Simulation summary

formula	space group	theory	remark	result
MnScNaCl6	#149	HSE06 hybrid DFT	-	volume per atom 25 Å³ per atom
AlRhRuHf	#216	HSE06 hybrid DFT	doubtful: it includes the strain energy of another functional's geometry	formation energy from the elements -1.2 eV atom⁻¹